At the HSE06-D3(BJ) on r2SCAN+rVV10 geometries level, the AcBbA BcCaB → AcBbA CaAbC sliding pathway of bilayer α-In₂Se₃ with its four-coordinate sides face to face (at +2% biaxial strain, sites lettered from the bottom, anions in capitals) (remark: not checked against measurements; a layer's own planes slip at some shifts, so it may keep its form only by symmetry) shows a change in the electrostatic potential step (vacuum above minus below) of -25.6 mV and a switchable 2D polarization (half the magnitude of the change in the vertical dipole per area) of 0.113 pC/m. At the r2SCAN level, I-doped ZnO (P63mc, 6.25% of O sites substituted, 2.6×10²¹ cm⁻³) (periodic array of neutral dopants, at the undoped r2SCAN lattice, no spin-orbit coupling) (remark: the same calculation in HSE06 missed its lab check) shows an optical effective mass along c (undoped host with as many electrons in rigid bands) of 0.570 m_e and an optical effective mass perpendicular to c (undoped host with as many electrons in rigid bands) of 0.592 m_e. At the r2SCAN level, an O atom (bonded to 3 In and 1 Zn; 3.77 Å from the defect) at an O vacancy holding one H (charge -1; as H on metal; the missing O was bonded to 4 In; nearest metals In at 1.9 Å, In at 2.1 Å, In at 2.3 Å, In at 2.6 Å and Zn at 3.1 Å) in a-In-Zn-O (cation ratio In:Zn = 1:1) (remark: such values missed their lab check; a learned potential made the glass; it may ionize in a larger cell; metals trap two of the electrons, and in HSE06 such forms are almost never as stable as charge +1; the sign means little, as η is near 1) shows a quadrupole coupling C_Q of ¹⁷O of 2.04 MHz and a field-gradient asymmetry η of 0.93. At the LDA level, (Sr, Si)-codoped w-AlN with Sr on 8.33% and Si on 8.33% of cation sites (stress-free, one quasi-random Al40Sr4Si4N48 cell, single domain) (remark: the same calculation in r2SCAN+rVV10 missed its lab check) shows a piezoelectric constant d33 of 6.1 pm/V, a piezoelectric constant d31 of -2.6 pm/V, a piezoelectric constant d15 of -4.8 pm/V and a piezoelectric constant d33,f of a clamped film (along c) of 4.30 pm/V. At the rev-vdW-DF2//r2SCAN+rVV10 level, imidazole adsorbed on amorphous SiO2 with 4.1 F per nm² (coverage 0.69 per nm², intact) (remark: not checked against measurements; distant slab atoms move, so it may depend on the cell's size; one small patch, and a learned potential made the glass; the surface is metastable, as it has a lower form) shows an adsorption energy (negative if bound) of -0.99 eV. At the ωB97M-V/SMD//B3LYP-D4 with 12 explicit outer waters level, the reaction [Mn(H₂O)₆]²⁺ + NO₃⁻ ⇌ [Mn(NO₃)(H₂O)₅]⁺ + H₂O in aqueous solution (ligand, in any protonation state: nitrate) (remark: this method missed its lab check; the method's mean absolute error on like measurements is 1.8 log units) shows a log10 of the binding constant at 25 °C of -0.1 and a standard Gibbs energy of reaction at 25 °C of 0.8 kJ/mol. According to binary-encounter-Bethe (BEB) theory on Hartree-Fock orbitals with an ωB97M-V threshold, gaseous ZrCp(NH2) (name: amido(cyclopentadienyl)zirconium) (remark: not checked against measurements; Hartree-Fock's electronic state may differ from DFT's) has a total electron-impact ionization cross section at 50 eV of 18.5 Å², a total electron-impact ionization cross section at 70 eV of 19.1 Å², a total electron-impact ionization cross section at 100 eV of 18.3 Å², a total electron-impact ionization cross section at 200 eV of 14.3 Å², a total electron-impact ionization cross section at 500 eV of 8.33 Å² and a total electron-impact ionization cross section at 1000 eV of 5.03 Å². At the HSE06 on r2SCAN geometries level, an O atom (bonded to 1 In, 1 Ga and 1 Zn; 3.63 Å from the defect) at an O vacancy holding one H (charge -1; as H on metal; the missing O was bonded to 2 In and 1 Zn; nearest metals In at 2.0 Å, Zn at 2.3 Å, In at 2.5 Å, Ga at 2.8 Å and Ga at 3.4 Å) in amorphous 3:2:1 indium-gallium-zinc oxide (remark: such values missed their lab check; a learned potential made the glass; it may ionize in a larger cell; metals trap two of the electrons, and in HSE06 such forms are almost never as stable as charge +1; the sign means little, as η is near 1) shows a quadrupole coupling C_Q of ¹⁷O of 3.68 MHz. According to PBEsol ΔSCF on r2SCAN+rVV10 geometries, an O atom (bonded to C and Ni; one of 2 alike) of gaseous bis(1-dimethylamino-2-propoxo)nickel (Ni(dmap)2) (isolated molecule) (remark: its lab check passed, but lacked some of these elements) has a core-level O 1s binding energy (from the vacuum level, calibrated to one measured line) of 535.35 eV and a core-level O 1s binding-energy shift (relative to O bonded to 2 H in gaseous H2O) of -4.55 eV. At the r2SCAN on r2SCAN+rVV10 geometries level, the reaction Hf-O + HF → Hf-F + H-O of one molecule with one Hf-O bond in amorphous Hf₂Si₂O₅N₂ network (lowest found in a search over such bonds) (remark: barely checked against measurements; a learned potential made the glass; probably about 0.2 eV too low, to judge by coupled cluster on molecules; the search is unsure in glasses with a metal; the molecule may have easier ways to react; the attacked bond doesn't fully break) shows a transition-state energy (relative to the free gas and the empty glass) of -0.60 eV. At the HSE06 on r2SCAN geometries level, an In atom (bonded to 6 O at 2.06 to 2.41 Å) in amorphous In-Ga-Zn oxide (In:Ga:Zn = 3:1:2) (defect-free, quenched sample 1) (remark: such values missed their lab check, which had only other elements; a learned potential made the glass) shows a quadrupole coupling C_Q of ¹¹⁵In of 273 MHz. At the r2SCAN level, (Mg, Hf)-codoped w-AlN with Mg on 8.33% and Hf on 8.33% of cation sites ((0001) film at +2% biaxial strain, one quasi-random Al40Mg4Hf4N48 cell) (remark: not checked against measurements) shows a lattice constant a of 3.238 Å and a lattice constant c of 4.927 Å. At the HSE06 on r2SCAN geometries level, an Al atom dissolved interstitially in amorphous Ta₂O₅ (charge +3, Fermi level at mid-gap, mean over cells' lowest sites) (remark: not checked against measurements; a learned potential made the glass) shows a solution energy (against a free Al atom) of -9.44 eV. At the ωB97M-V//ωB97X-D3(BJ) level, the gas-phase dissociation chd → C6H7 (SMILES [CH]1C=CC=CC1) + H (parent molecule: 1,3-cyclohexadiene) (remark: not checked against measurements) shows a bond dissociation energy at 0 K of 3.15 eV. According to r2SCAN, an H atom (neighbours In at 1.88 Å (which has 4 O), In at 2.07 Å (3 O); nearest O at 2.62 and 2.68 Å) at an O vacancy holding one H (charge -1; as H on metal; the missing O was bonded to 2 In and 1 Zn; nearest metals In at 1.9 Å, In at 2.0 Å, In at 2.6 Å, Ga at 3.2 Å and Ga at 3.3 Å) in a-InGaZnO₄ (cooling rate 270 K/ps) (remark: such values missed their lab check, which had only other elements; a learned potential made the glass; metals trap two of the electrons, and in HSE06 such forms are almost never as stable as charge +1; includes a lasting rearrangement of the glass) has a quadrupole coupling C_Q of ²H of 0.052 MHz and a field-gradient asymmetry η of 0.22. According to r2SCAN, a freestanding 1.12 nm (112) film of AsTa (I4₁md) (10 atomic layers, unlike faces with the top one Ta-terminated, 300 K, current along [1-10]) (remark: not checked against measurements; magnetic here, unlike the bulk, perhaps spuriously; functionals differ widely on its moments; very sensitive to the Fermi level) has a ballistic conductance per width of 0.898 G₀/nm, a ballistic conductance per cross-sectional area of 0.0619 ×10¹⁵ S/m², a ratio to the bulk's ballistic conductance per area of 1.41, a ratio to the bulk's conductivity (at the same constant relaxation time) of 0.352 and a share of the ballistic conductance in the majority spin channel of 54 %. At the ωB97X-D3(BJ) level, gaseous CrBr (name: chromium monobromide) shows a Cr-Br distance of 2.360 Å. At the RPBE-D3//r2SCAN+rVV10 level, adsorbed NO on the Si₀.₅Ge₀.₅(100)-2×1 surface with singly H-terminated dimers (one H per dimer atom) (coverage 0.82 per nm², intact) (remark: not checked against measurements; one random arrangement of the alloy; at best metastable, as a reacted form is lower in r2SCAN+rVV10) shows an adsorption energy (negative if bound) of -0.18 eV. At the LDA level, tetragonal (P42/nmc) HfO₂:Al with Al at a cation-site fraction of 6.25% and compensating V_O at an O-site fraction of 1.56% (clamped to the polar phase's (001) plane at +2% biaxial strain, in its own lowest orientation, one quasi-random Hf30Al2O63 cell) (remark: the same calculation in r2SCAN+rVV10 missed its lab check; the tetragonal cell is distorted, and is tetragonal only on average) shows a mean static permittivity (at fixed strain) of 29.9, a static permittivity normal to the film (at fixed strain, with its fourfold axis in the film's plane) of 34.8, a lowest principal static permittivity (at fixed strain) of 20.7, a middle principal static permittivity (at fixed strain) of 34.1 and a highest principal static permittivity (at fixed strain) of 35.0. According to rev-vdW-DF2, PFO on Rh(111) (remark: this method missed its lab check) has a formation energy (against H2O(g), PH3(g), HF(g) and H2(g)) of -2.50 eV. According to PBEsol ΔSCF on r2SCAN+rVV10 geometries, an I atom (in HfI3; bonded to Hf; one of 3 alike) of reacted HfI4 (split into HfI3 (on F) and I (on Hf)) on fluorinated (-111) face of monoclinic-phase HfO₂ carrying 18.3 fluorine atoms per square nanometer (coverage 0.76 per nm²) (remark: not checked against measurements; the surface is metastable, as it has a lower form; other products may be lower) has a core-level I 3d5/2 binding-energy shift (relative to I bonded to Hf in gaseous HfI4) of -1.19 eV. At the r2SCAN + transition-state theory with a kT/h prefactor level, missing O atom near the interface of amorphous HfO₂ with amorphous InGa₃Zn₂O₈ (1.0 Å into the amorphous HfO2 from interface 1, total charge +2, reaction: H in the O vacancy + H on a nearby anion → the vacancy + H2) (remark: one path at one site in one model; the H2 is bound to the site; the reactants have a lower arrangement; not checked against measurements) shows a log10 of the zero-point-corrected forward rate per second (at 125 °C) of 8.3 and a log10 of the zero-point-corrected forward rate per second (at 400 °C) of 10.4. According to transition-state theory on optB88-vdW//r2SCAN+rVV10, the reaction Mo(cht)(CO)3 → Mo(cht)(CO)3* (between the inhibitors; Mo(cht)(CO)3 = tricarbonyl(cycloheptatriene)molybdenum) at a full inhibitor layer of bis(dimethylamino)dimethylsilane (bound by SiMe2(NMe2)2 → SiC4H12N* + C2H6N*; 1.3 per nm²) on bare W(110) surface (1.48 nm² cell, gas at 10 Pa) (remark: not checked against measurements; from a constrained structure, not a true saddle; the inhibitors move aside, over an unknown barrier; the top may be a constrained point on the way into the layer; with estimated vibrations) has a log10 of the rate constant of the reaction from the adsorbed state in s⁻¹ (250 °C) of -9.0. At the rev-vdW-DF2 level, SiH₃ adsorbed on the Ru(0001) surface precovered with 11.8 × 10^14 Si atoms/cm² (1.02 nm² cell) (remark: the surface itself rearranges; the layer rearranges into a lower form than its reference) shows a net Bader charge on the adsorbate of 0.15 e, a work function change on adsorption of -0.17 eV and a highest harmonic wavenumber of the adsorbate of 2159 cm-1. According to HSE06, As on N's site in wurtzite AlN (P63mc) (in its lowest form at each charge) (remark: not checked against measurements) has a change in formation energy at a hydrostatic volume change of -1.5% (charge +1, Fermi level at the valence band top) of 329 meV, a change in formation energy at a hydrostatic volume change of +1.5% (charge +1, Fermi level at the valence band top) of -322 meV, a change in formation energy at -2% biaxial strain in the (001) plane (charge +1, Fermi level at the valence band top) of 697 meV, a change in formation energy at +2% biaxial strain in the (001) plane (charge +1, Fermi level at the valence band top) of -645 meV, a change in formation energy at -1% strain under uniaxial stress along [100] in the most favourable orientation (charge +1, Fermi level at the valence band top) of 115 meV and a change in formation energy at +1% strain under uniaxial stress along [100] in the most favourable orientation (charge +1, Fermi level at the valence band top) of -117 meV. According to HSE06-D3(BJ)//r2SCAN+rVV10, the reaction OH* + AcOH → OAc* + H2O (AcOH = acetic acid) on amorphous Al2O3 with 7.2 OH per nm² (1.11 nm² cell) (remark: not checked against measurements; one patch of a glass that a learned potential made; the slab has a lower form) has a reaction energy (from the separated reactants to the adsorbed products) of -0.94 eV. At the r2SCAN+rVV10 level, a single Rh adatom on suspended graphene with a six-atom vacancy formed by removing one hexagonal ring (where it lands) shows a Bader charge of Rh of 0.60 e and a shortest Rh-C distance of 1.90 Å. According to HISS, C substituting for Si close to the interface of SiO₂ with the polar 4H-SiC surfaces (1.4 Å into the 4H-SiC from interface 2, the C face, (000-1), of 4H-SiC against SiO2, at a site bonded to 4 C, Fermi level at the VBM of 4H-SiC, against graphite and Si) (remark: one site in one model; not checked against measurements) has a formation energy (charge +1) of 3.58 eV, a formation energy (charge 0) of 3.77 eV and a formation energy (charge -1) of 7.72 eV. At the rev-vdW-DF2 level, the Cu(111) slab with a single In-for-Cu substitution at 4.1 Å depth (remark: this method missed its lab check on pure metals) shows a substitution energy (In taken from gaseous InH3 minus 3/2 H2, Cu returned to solid Cu) of -1.66 eV. At the r2SCAN+rVV10//rev-vdW-DF2 level, atomic N adlayer on Mo(111) (1.2 nm² cell) (remark: the surface itself rearranges) shows a mean formation energy per adsorbate (20.8 per nm², against N2(g)) of -0.78 eV. At the RPBE level, a single Si adatom on TiN(111), with a full layer of NH in the places of the next N (remark: not checked against measurements; an idealized termination) shows an adsorption energy from the free atom (negative if bound) of -3.909 eV. According to r2SCAN, an O atom (bonded to 3 In and 1 Ga; 3.21 Å from the defect) at an O vacancy holding one H (charge +1; as H on metal; the missing O was bonded to 3 In; nearest metals In at 2.1 Å, In at 2.2 Å, In at 2.3 Å, In at 3.5 Å and In at 3.8 Å) in amorphous 10:1:1 indium-gallium-zinc oxide (remark: not checked against measurements; a learned potential made the glass; without the cell's charged background, about 0.2 eV higher per unit of positive charge; with the core hole its sign may differ) has an initial-state O 1s binding-energy shift (relative to its element's mean in the defect-free film) of 0.52 eV and an initial-state O 1s binding-energy shift (relative to the same atom without the defect) of 0.09 eV.